{"formula": "wurtzite AlN", "case": "Hf(Al)-S(N) associate, charge 0, spin 1, about C3v symmetry, nucleus: Al with 4 N at 1.86 to 1.96 Å, 2.78 Å from the atom with the most spin, mean of 3 alike", "xc": "PBEsol on HSE06 geometries", "²⁷Al CQ [MHz]": -4.30, "atomic spin population (Voronoi partitioning) [electrons]": 0.048}